biaxially strained H-covered Si(001)-(2×1), ε = −1.5%, reaction Si3H8(g) + H* → SiH3* + Si2H6(g) (exchange with a surface group; the molecule's Si atom gives one of its own H atoms to the leaving group, and takes the surface's) at a surface Si atom, cell cross-section 2.29 nm² parallel to the surface by r2SCAN+rVV10 → bond distance of the new Si-Si bond in the product state 2.34 Å, Si-H bond length of the newly formed bond in the product 1.49 Å
hydroxylated monoclinic ZrO2(-111), with 4.5 bridging OH per nm², reaction O-H* + RuCpEt(CO)2 → O-RuEt(CO)2* + CpH (RuCpEt(CO)2 = dicarbonyl(cyclopentadienyl)(ethyl)ruthenium), 1.33 nm² cell by rev-vdW-DF2//r2SCAN+rVV10 (remark: not checked against measurements) → ΔEr for forming the adsorbed products from the non-interacting reactants 0.41 eV, ΔE_rxn (separated reactants → separated products) 1.20 eV, reaction energy between isolated reactants and isolated products, surface annealed 0.64 eV, energy required to desorb the gaseous product 0.80 eV
the gas-phase ion-pair formation e⁻ + Si(GeH3)Cl3 → SiCl3⁻ + GeH3⁺ + e⁻ by r2SCAN-D4//ωB97X-D3(BJ) (remark: not checked against measurements) → 0 K thermochemical limit for the reaction 8.41 eV
free-standing (100) film of 3 cation layers cut from body-centred tetragonal (P42/mnm) GaN, hkl relative to a 5.5 Å × 5.5 Å × 3.2 Å cell, unpassivated by one-shot HSE06 on r2SCAN+rVV10 orbitals and geometries (remark: not checked against measurements) → surface energy (mean of both faces) 1.17 J m⁻², ΔE vs. bulk WZ (P63mc) 529.4 meV per cation, energy of the crystal that it was cut from relative to the bulk wurtzite (P63mc) phase 104.0 meV per cation
substitutional Si on the Al site at the Σ5(310)[001] symmetric tilt grain boundary of CsCl-type NiAl, boundary loaded with 1.29 solute atoms per nm² by RPBE (remark: not checked against measurements) → E_seg at the most stable site vs. the same site type in bulk NiAl (negative if bound) -0.25 eV
scission of the Si–Si bond in the Si native oxide model cluster SiH(OSiH₃)₂-SiH₃ by aqueous HF₂⁻, with 3 extra explicit water molecules and 1 M etchant, via an associative route by ωB97M-V/SMD//B3LYP-D4 (remark: this method missed its lab check) → electronic complexation energy (reactant complex minus separated reactants) -31.4 kJ/mol, electronic energy of the first intermediate (adduct) relative to the separated reactants -39.3 kJ/mol, electronic energy of the second intermediate (bond cleaved, new group on the central atom) relative to the separated reactants -17.4 kJ/mol, ΔE(TS3) vs. separated reactants (2 H transfers) -6.3 kJ/mol, electronic energy ΔE of the product complex referenced to the free reactants -196.3 kJ/mol
amorphous InGaZnO4, In atom (neighbours O at 2.05, 2.07, 2.21 and 2.25 Å; H at 1.84 Å; nearest metal In at 3.08 Å; 1.84 Å from the defect) at an O vacancy holding one H (charge +1; as H on metal; the missing O was bonded to 2 In and 1 Zn; nearest metals In at 2.0 Å, In at 2.2 Å, Zn at 2.6 Å, Ga at 3.4 Å and Ga at 3.6 Å) by HSE06 ΔSCF on r2SCAN geometries (remark: not checked against measurements; a learned potential made the glass; includes a lasting rearrangement of the glass; without the cell's charged background, about 0.2 eV higher per unit of positive charge) → In 3d binding energy relative to the average for indium in the defect-free film 0.53 eV
α-Al₂O₃, tungsten substituting for aluminum, 1×10^20 uncharged defects per cm³, each with 3 unpaired electrons by PBEsol (partly with r2SCAN force constants) + T-matrix and Boltzmann transport (remark: the same calculation in r2SCAN missed its lab check; leaves out scattering by the defect's spin or reorientation) → mean rate of pure mass-difference scattering of phonons by defects at 2 THz 5.0 ns⁻¹, mean rate of pure mass-difference scattering of phonons by defects at 3 THz 90 ns⁻¹, mean rate of pure mass-difference scattering of phonons by defects at 4 THz 510 ns⁻¹, mean rate of pure mass-difference scattering of phonons by defects at 6 THz 76 ns⁻¹, mean rate of pure mass-difference scattering of phonons by defects at 8 THz 66 ns⁻¹, mean rate of pure mass-difference scattering of phonons by defects at 12 THz 39 ns⁻¹